{"formula": "BaSr2Ga2Si2", "sg": "Immm", "case": "(100) surface, 10.4 Å film", "xc": "DFT-r2SCAN", "vacuum work function [eV]": 3.1}
{"formula": "Mg5Sb(100)", "sg": "Cmmm, orthorhombic", "case": "4.4 Å thin film", "xc": "r²SCAN+D3(BJ)", "vacuum work function [eV]": 3.9}
{"formula": "MgCu5(110)", "sg": "C2/m, monoclinic", "case": "10.0 Å thin film", "xc": "MS0", "vacuum work function [eV]": 4.4}
{"formula": "Mg3Y2Sc", "sg": "P4/mmm", "case": "(110) surface, 5.2 Å film", "xc": "mTASK", "vacuum work function [eV]": 3.2}
{"formula": "L12 MnPd3", "sg": "Pm-3m", "case": "(111) surface, 6.7 Å film", "xc": "DFT-r2SCAN", "vacuum work function [eV]": 4.9}
{"formula": "Rh3Si", "sg": "I4/mcm", "case": "(101) surface, 8.6 Å film", "xc": "rev-vdW-DF2", "vacuum work function [eV]": 5.2}
{"formula": "Ca2ZnGa6", "sg": "C2/m", "case": "(110) surface, 20.1 Å film", "xc": "DFT-HSE06", "vacuum work function [eV]": 3.3}
{"formula": "YScAgCu", "case": "(110)-oriented film, thickness of about 10 Å, with substitution of the outermost Y by La", "xc": "DFT (LDA)", "vacuum work function [eV]": 3.2}